{"formula": "intermetallic ScZnGaAl", "sg": "Pmmm", "case": "neutral Al-on-Ga antisite, 32-atom simulation cell, with respect to the elemental phases", "xc": "r2SCAN", "E_f [eV]": 0.1}
{"formula": "Pb6Sn2Se7Te", "sg": "Pm", "case": "S substituting for Se (site 4 of 7), 1 in 14", "xc": "LDA", "remark": "doubtful: it includes the strain energy of another functional's geometry", "ΔE_sub [eV]": 0.0}
{"formula": "TaMo3S7Te", "sg": "P3m1", "case": "Sb replacing S (site 1 of 7), site fraction 1/28", "xc": "N12", "electronic density of states near the Fermi level (within about 0.4 eV) [states/eV per atom]": 0.210}
{"formula": "ZrSe2 (zirconium selenide)", "sg": "P63mc", "xc": "r2SCAN+rVV10", "harmonic average of the effective mass of holes over crystal directions [m_0]": 0.353}